First-principles data

isolated neutral F–Mo diatomic system, lowest electronic state found, spin-unrestricted by scalar-relativistic LDA (remark: unlike r2SCAN's) => net number of unpaired electrons at 1.4 Å 3